1. orthorhombic iron disulfide [Pnnm, orthorhombic], on the lattice of FeSe2: rev-vdW-DF2 computed electronic band gap 0.42 eV